| crystal | space group | system | method | result |
|---|---|---|---|---|
| GaIn3Se2S2 | R3m | - | r2SCAN+D3(BJ) | lowest ω_opt(Γ) (< 0 if imaginary) 19.23 1/cm |
| AlGa3P2Sb2 | P3m1 | -1% uniaxial strain parallel to [11-20] | DFT (PBEsol) | lowest ω_opt(Γ) (< 0 if imaginary) 38.91 1/cm |
| PdPt6Ti | P4/mmm | biaxially strained by -2% in the (001) plane | DFT (r2SCAN) | lowest ω_opt(Γ) (< 0 if imaginary) 83.18 1/cm |
| WC-type ZrS | - | under biaxial strain of +2% in the (10-10) plane, other dimensions fixed | GFN1-xTB (tight binding) | lowest ω_opt(Γ) (< 0 if imaginary) 151.2 1/cm |
| YLi2RbCl6 | R-3 | [0001]–[1-100] shear strain: +3.6% | DFT (r2SCAN) | lowest ω_opt(Γ) (< 0 if imaginary) 42.47 1/cm |
| NbRbO3 | P4mm | fixed KNbO3 cell | DFT (r2SCAN) | lowest ω_opt(Γ) (< 0 if imaginary) -114.5 1/cm; orientationally averaged electronic relative permittivity ε_r,∞ 5.258; static refractive index n(0) averaged over directions 2.293; Δn (n_e − n_o) -0.216 |
| Co2NbZr2 | Immm | biaxially strained by +1.2% in the (001) plane | MACE-MPA-0 (machine-learned potential) | lowest ω_opt(Γ) (< 0 if imaginary) 90.37 1/cm |
| Zn4Cu | I4/mmm | - | DFT (PBEsol) | lowest ω_opt(Γ) (< 0 if imaginary) 72.26 1/cm |
| InCdCsBr2Cl4 | C2 | - | DFT (PBEsol) | lowest ω_opt(Γ) (< 0 if imaginary) 36.41 1/cm; orientationally averaged electronic relative permittivity ε_r,∞ 2.962; static refractive index n(0) averaged over directions 1.721 |
| SnCd3Se4 | I-42m | - | DFT-LDA | lowest ω_opt(Γ) (< 0 if imaginary) 25.74 1/cm |
| MoTiCAs | P-6m2 | - | DFT (PBEsol) | lowest ω_opt(Γ) (< 0 if imaginary) 104.4 1/cm; ab-plane electron-phonon resistivity at 300 K 49.22 μΩ·cm; phonon-limited resistivity along the c axis at 300 K 41.06 μΩ·cm; electron-phonon mass enhancement parameter λ 0.609; electron MFP at 300 K 3.698 nm |
| TiAl3-type InPd3 | I4/mmm | under biaxial strain of +2% in the (110) plane, other dimensions fixed | PET-OMAD-S (machine-learned potential) | lowest ω_opt(Γ) (< 0 if imaginary) 119.6 1/cm |